Simulation summary

| Formula | Space group | Theory | Bulk modulus [GPa] |
|---|---|---|---|
| W2Ta | Fd-3m, cubic | r²SCAN | 271 |